Calculated properties

Within r²SCAN, an O atom (bonded to 3 In at 2.07 to 2.21 Å) in InGaZnO4 in the amorphous state (defect-free, quenched sample 6) (remark: such values missed their lab check; a learned potential made the glass) is found to have a quadrupole coupling C_Q of ¹⁷O of 4.27 MHz and a field-gradient asymmetry η of 0.54.